Calculated properties

wurtzite AlN, C incorporated on the Al sublattice, in its lowest form at each charge by DFT-HSE06 (remark: not checked against measurements) -> formation enthalpy change ΔHf of the defect (q = +1, EF = E_VBM) at -1.5% hydrostatic volumetric strain -255 meV, formation enthalpy change ΔHf of the defect (q = +1, EF = E_VBM) at +1.5% hydrostatic volumetric strain 247 meV, formation energy at -2% (001) biaxial strain relative to the unstrained crystal, charge state +1, Fermi level at the valence band maximum -707 meV, formation energy at +2% (001) biaxial strain relative to the unstrained crystal, charge state +1, Fermi level at the valence band maximum 662 meV, change in defect formation energy at -1% strain under uniaxial stress along [100] for charge state +1, most favorable orientation, Fermi level at the VBM -127 meV, change in defect formation energy at +1% strain under uniaxial stress along [100] for charge state +1, most favorable orientation, Fermi level at the VBM 124 meV
gas-phase dissociation 4-FC6H4NH2⁺ → C6H5FN (SMILES [NH]c1ccc(F)cc1) + H⁺, parent molecule: 4-fluoroaniline by ωB97M-V//ωB97X-D3(BJ) (remark: not checked against measurements) -> energy of dissociation at 0 K 9.71 eV
ZrAl [Cmcm], Al on Zr's site paired with one Zr vacancy by RPBE + transition-state theory with r2SCAN vibrations (remark: the same calculation in r2SCAN missed its lab check on diffusion in compounds; its lowest form is Al vacancy plus 2 × Al on Zr's site) -> log10 of the defect diffusion coefficient along the c axis in cm²/s at 300 °C -16.3
F-43m GaAs host with tin incorporated at 3.12% of the gallium lattice positions (6.9×10²⁰ cm⁻³), periodic array of neutral dopants, at the undoped r2SCAN lattice, no spin-orbit coupling by DFT-r2SCAN (remark: the same calculation in HSE06 missed its lab check) -> computed carrier-induced bandgap shift at matched electron density (undoped host, uniform neutralising background) -0.004 eV
gas-phase reaction Cu(nacnac)(PF3) → Cu(nacnac) + PF3, nacnac: N,N'-dimethyl-2,4-pentanediiminato by a collision-limit estimate on r2SCAN-D4//PBE0-D3(BJ) (remark: not checked against measurements) -> upper bound on log10(k∞/s⁻¹) at 200 °C 1.2, upper bound on log10(k∞/s⁻¹) at 300 °C 4.2, upper bound on log10(k∞/s⁻¹) at 400 °C 6.3
Ru(0001)-(2×2) with 0.25 ML of O in hcp sites, C atom (bonded to 2 H and 2 C) of intact adsorbed (2,4-dimethylpentadienyl)(ethylcyclopentadienyl)ruthenium, coverage 0.99 per nm² by r2SCAN ΔSCF on r2SCAN+rVV10 geometries (remark: its lab check passed, but had no case like this; the hole is probably overscreened in this small cell) -> C 1s core-level binding energy relative to EF (calibrated against one experimental peak) 285.32 eV
bcc-Mo bicrystal, asymmetric Σ23 (5 -14 3)/(-5 -13 6), 40.5°, with O interstitial at the boundary, site ranked 17 of 86 from the most stable by a learned potential, 0.66 solute atoms per nm² by DFT-r2SCAN -> closest O-Mo approach 2.01 angstrom, QTAIM (Bader) atomic charge of the O solute -1.27 e, V_Vor of solute O 10.9 Å3
Si(100)-(2×1), with one F on each dimer atom, etch step (*Si)2(*SiF)SiF + HF(g) → (*Si)(*SiF)SiF2 + *SiH (HF breaking the Si-Si back bond), 1.18 nm² cell by r2SCAN+rVV10 -> d(Si–F) of the new bond in the product 1.59 angstrom, d(Si–H) of the new bond in the product 1.49 angstrom
InGaZnO4 [P2/m], Sn on Ga's site next to a vacancy of Ga, Ga and Zn ordered in rows, charge -1, spin 1/2, about C1 symmetry by DD-PBE0 on HSE06 geometries (remark: this charge is never the stable one) -> sum of Ga atomic spin populations -0.01 electrons, sum of In atomic spin populations 0.00 electrons, sum of O atomic spin populations 0.99 electrons, sum of Sn atomic spin populations 0.00 electrons, sum of Zn atomic spin populations 0.02 electrons
amorphous InZnO_x (In/Zn = 1/2), O atom (bonded to 1 In and 3 Zn; 3.47 Å from the defect) at an O vacancy holding one H (charge -1; as H on metal; the missing O was bonded to 4 In; nearest metals In at 1.9 Å, In at 2.2 Å, In at 2.3 Å, In at 2.7 Å and Zn at 2.9 Å) by DFT-r2SCAN (remark: such values missed their lab check; a learned potential made the glass; it may ionize in a larger cell; metals trap two of the electrons, and in HSE06 such forms are almost never as stable as charge +1) -> C_Q(¹⁷O) 3.17 MHz, electric field gradient asymmetry parameter 0.55
substitutional Cl at the O site in a-InGaZnO with In:Ga:Zn = 4:1:1, Fermi level at the conduction band minimum, against ½Cl2 and ½O2 by DD-PBE0 (remark: a learned potential made the glass; not checked against measurements; some sites trap no further electrons) -> formation energy standard deviation among defect sites, charge +1 0.45 eV
Mo((CH3)3CN)(NH3) adsorbed on Mo/N-terminated β-Mo2N(001) by rev-vdW-DF2 (remark: this method missed its lab check) -> E_form using solid Mo and CH4, NH3 and H2 gases as references 1.85 eV
(0001) facet of a graphite crystal, one impact of a neutral 5 eV Ar atom, incident at 45° from the normal, on a line that passes 1.26 Å from C at the top and 0.43 Å from C at the top, slab at 0 K, at the moment of the greatest force on the projectile by RPBE on r2SCAN geometries (remark: not checked against measurements; one trajectory, not a mean) -> PE vs. resting slab + distant projectile 1.99 eV
(Mg, Ta)-codoped w-AlN with Mg on 25% and Ta on 12.5% of cation sites, (0001) film at -2% biaxial strain, one quasi-random Al30Mg12Ta6N48 cell, lowest unconstrained path found for polarization reversal in 48 formula units by HSE06 on r2SCAN+rVV10 geometries (remark: not checked against measurements) -> switching barrier Eb 60.2 meV per formula unit
amorphous InZnO_x (In/Zn = 1/5), O atom (bonded to 1 In and 3 Zn; 2.73 Å from the defect) at interstitial H (charge -1; as H on metal; nearest metals Zn at 1.6 Å, Zn at 1.7 Å, Zn at 2.7 Å, Zn at 2.7 Å and Zn at 2.8 Å) by HSE06 on r2SCAN geometries (remark: such values missed their lab check; a learned potential made the glass; usually not the lowest form at this charge) -> C_Q(¹⁷O) -1.74 MHz
β-Si3N4 (0001) with surface densities of 6.0 nm⁻² for NH2 and 6.0 nm⁻² for NH, C atom (in C2H6ClSi; bonded to 3 H and Si; one of 2 alike) of the adsorbed product of the step N-H* + SiMe3Cl → N-SiMe2Cl* + CH4, coverage 0.67 per nm² by r2SCAN ΔSCF on r2SCAN+rVV10 geometries (remark: not checked against measurements; the product may have lower forms) -> core-level shift (CLS) of C 1s relative to the C atom with 3 H and one Si as nearest neighbors in the free Me3SiCl molecule -1.63 eV, initial-state part of the C 1s shift (relative to C bonded to 3 H and Si in gaseous SiMe3Cl) -0.63 eV, final-state (screening) part of the C 1s shift (relative to C bonded to 3 H and Si in gaseous SiMe3Cl) -1.00 eV
one Mo atom on free-standing monolayer 1T-PtS2 with one S vacancy in the upper face, where it lands from above, in a periodic sheet of 47 atoms by r2SCAN+rVV10 -> highest occupied level relative to vacuum on the atom side -6.06 eV, LUMO level, with the atom-side vacuum level as zero -5.48 eV
the reaction CH3NC(CH3)NCH* + O* → CH3NC(CH3)NC* + OH* on Cu(111) by r2SCAN+rVV10//rev-vdW-DF2 (remark: the same calculation in rev-vdW-DF2 missed its lab check) -> ΔE‡ from the separately adsorbed reactants 1.07 eV
a Si dangling bond (backed by two Si and one O) near the interface of HfO2/SiO2 on Si(001) (model 2), 0.5 Å into the Si from interface 1, the upper (001) face of Si against SiO2, total charge +1, reaction: Si-H + H in a bond of the channel → bare Si + H2 by r2SCAN + harmonic transition-state theory (remark: one path at one site in one model; only H's modes are counted; no tunnelling; the same calculation in HSE06 missed its lab check) -> forward H/D kinetic isotope effect at 125 °C 2.2, forward H/D kinetic isotope effect at 400 °C 1.7, hydrogen/deuterium rate ratio of the back reaction at 125 °C 2.2, hydrogen/deuterium rate ratio of the back reaction at 400 °C 2.1
H-terminated Si0.5Ge0.5(100)-(2×1) (one H per dimer atom), reaction Ge-H* + HfCl4 → Ge-HfCl3* + HCl, 1.22 nm² cell, gas at 10 Pa by transition-state theory on ωB97M-V//r2SCAN+rVV10 (remark: r2SCAN+rVV10 missed its lab check on sticking probabilities; one random arrangement of the alloy; with estimated vibrations) -> log₁₀ of the net reaction rate per surface site (s⁻¹) at 150 °C, side reactions ignored -11.9, log₁₀ of the net reaction rate per surface site (s⁻¹) at 250 °C, side reactions ignored -9.5, log₁₀ of the net reaction rate per surface site (s⁻¹) at 350 °C, side reactions ignored -7.8, log₁₀ of the net reaction rate per surface site (s⁻¹) at 450 °C, side reactions ignored -6.6
O2Zr [P4_2/nmc], vanadium incorporated on the Zr sublattice by DFT-r2SCAN -> unpaired electron number in the q = +1 state 0.0, unpaired electron number in the q = 0 state 1, unpaired electron number in the q = -1 state 2, unpaired electron number in the q = -2 state 3, local magnetic moment on the V atom in charge state 0, within its PAW sphere 0.96 Bohr magnetons, local magnetic moment on the V atom in charge state -1, within its PAW sphere 1.84 Bohr magnetons
one Ir atom on unsupported monolayer h-BN with a hole formed by removing one N and its three neighbours, its 6 rim atoms each bonded to one H by r2SCAN+rVV10 (remark: this method missed its lab check) -> transition-state energy relative to the isolated atom, for passage through the sheet -0.40 eV, energy relative to bulk Ir at the transition state for passing through 7.18 eV, energy at the top of the pass-through path measured from the adatom state on the pristine monolayer 0.66 eV
NH2 adlayer on Si-terminated TaSi2(10-12), 1.53 nm² cell by rev-vdW-DF2 (remark: the surface itself rearranges) -> Φ at 5.9 adsorbates per nm² 2.67 eV, adsorbate Bader charge, averaged over the adlayer, at 5.9 adsorbates/nm² -0.75 e, Φ at 7.9 adsorbates per nm² 2.37 eV, adsorbate Bader charge, averaged over the adlayer, at 7.9 adsorbates/nm² -0.77 e, Φ at 9.8 adsorbates per nm² 2.39 eV, adsorbate Bader charge, averaged over the adlayer, at 9.8 adsorbates/nm² -0.76 e
gas-phase ion-pair formation e⁻ + YCl3(OMe2) → YCl3⁻ + Me2O⁺ + e⁻ by B2GP-PLYP-D3(BJ)//ωB97X-D3(BJ) (remark: not checked against measurements) -> reaction threshold energy from thermochemistry at 0 K 9.82 eV
Al3Sc [Pm-3m], N atoms randomly occupying interstitial sites, 2.9 per 100 lattice sites, atoms at rest, averaged over directions by r2SCAN + Kubo-Greenwood on PBEsol geometries (remark: not checked against measurements; over 15% unsure, as the sampled cells differ) -> ρ_res 43.7 μΩ cm, residual resistivity per unit defect concentration 15 μΩ cm per % of sites
gaseous PCl⁺, doublet, cation of: phosphorus monochloride by ωB97X-D3(BJ) -> ZPVE 0.045 eV, harmonic frequency 723 1/cm
the gas-phase reaction Mo(iBu)F5 → MoF5 + iBu by ωB97M-V//PBE0-D3(BJ) -> bond dissociation enthalpy at 298 K 102.9 kJ/mol, ΔG_rxn at 298 K and 1 bar 38 kJ/mol, ΔG_rxn at 500 K and 1 bar -7 kJ/mol, ΔG_rxn at 700 K and 1 bar -50 kJ/mol
the gas-phase dissociation Mo(EtCp)(CO)⁻ → Mo(EtCp)⁻ + CO by ωB97M-V//ωB97X-D3(BJ) (remark: not checked against measurements; a ground state's spin is unsure) -> energy of dissociation at 0 K 1.86 eV
freestanding (-101)-oriented monoclinic HfO2 (P21/c) thin film with a thickness of 8 cation layers, with 3 × (O replaced by 2 F) on each face per 35 Å² cell by r2SCAN+rVV10 (remark: the same calculation in HSE06 missed its lab check; the k-mesh can miss a band edge) -> IP (bulk VBM, average of both sides) 8.44 eV
pair of neutral Ar and Hf atoms in vacuum, lowest electronic state found, positive if the Hf end is positive by scalar-relativistic r2SCAN -> dipole at 0.3 Å internuclear separation -1.86 D, dipole at 0.35 Å internuclear separation -3.55 D, dipole at 0.4 Å internuclear separation -2.67 D, dipole at 0.45 Å internuclear separation -3.59 D, dipole at 0.5 Å internuclear separation -3.61 D, dipole at 0.6 Å internuclear separation -3.37 D
amorphous SiO2 surface with 2.1 trimethylsiloxy and 2.1 OH groups per nm², band of the rock of CH3 bonded to Si (mixed with the antisymmetric Si-C stretch of CH3 bonded to Si; the 2nd highest in wavenumber of 3 such; 6 modes per cell), 1.5 nm² cell by rev-vdW-DF2 (remark: such values missed their lab check in r2SCAN+rVV10; one small patch, and a learned potential made the glass) -> harmonic band position averaged over modes with intensities as weights 750 1/cm
the gas-phase ion-pair formation e⁻ + NsBu2 → CH3CHNCH(CH3)CH2CH3⁺ + C2H5⁻ + e⁻, parent molecule: di-sec-butylaminyl radical by ωB97M-V//ωB97X-D3(BJ) (remark: not checked against measurements) -> reaction threshold energy from thermochemistry at 0 K 9.41 eV